Computed values

| Crystal | Symmetry | Functional | Result |
|---|---|---|---|
| C14H8O4 | P21/c | r2SCAN+rVV10 | m_e* (2° from [100]) 1.1 m_0; electron effective mass along [010] 2.0 m_0; electron mass 2° off the ab-plane normal 15 m_0 |
| La3MnGa3 | C2/m | r2SCAN | occupation n_4s per Ga atom 1.2; centre of gravity of the occupied Ga 4s states with respect to the Fermi energy -5.99 eV; occupation n_4p per Ga atom 2.3; centre of gravity of the occupied Ga 4p states with respect to the Fermi energy -1.52 eV |
| HfRh4Zn3 | P4/mmm | r2SCAN | modulus of rigidity (G) 83.8 GPa; elastic modulus (E) 220 GPa; Poisson's ratio ν 0.31; ρ 11.5 g/cc; hydrostatic bulk modulus 197 GPa; A_U 0.29 |
| Ce2Rh3Ge5 | Ibam, #72 | r2SCAN | ΔH_f -0.86 eV/atom |
| Zr3RhS | Cmcm, #63 | r2SCAN | modulus of rigidity (G) 62.9 GPa; elastic modulus (E) 164 GPa; Poisson's ratio ν 0.30; ρ 6.92 g/cc; hydrostatic bulk modulus 137 GPa; A_U 0.22 |
| Dy3Ru4Si12 | Cmce | r2SCAN | PDOS(E_F) of dysprosium 5d orbitals per eV per atom of Dy 0.30; PDOS(E_F) of ruthenium 4d orbitals per eV per atom of Ru 0.30; PDOS(E_F) of silicon 3p orbitals per eV per atom of Si 0.11 |
| Cs2Ce2PaSe6 | C2/m | r2SCAN+rVV10 | electron density-of-states effective mass 16 m_0; CB effective density of states at 300 K 1.6e+21 cm^-3; E(next same-spin CB) − E(lowest CB) 0.00 eV; energy of the opposite-spin conduction band minimum above the CBM 0.15 eV; m_dh* 14 m_0; effective DOS N_v (T = 300 K) 1.3e+21 cm^-3 |
| MgAu5Zn | P4/mmm, #123 | r2SCAN | ΔH_f -0.25 eV/atom |